Computed values

With HSE06//r²SCAN+rVV10, we obtain for Si(111):H, one H on each top Si atom, after substituting I for 0.9 H per nm² (surface area of 1.15 nm² per cell) (remark: r2SCAN+rVV10 missed its lab check on level shifts) a ΔV$_{vac}$ relative to the unmodified surface, referenced to the bulk-like potential in the slab interior of 0.19 eV.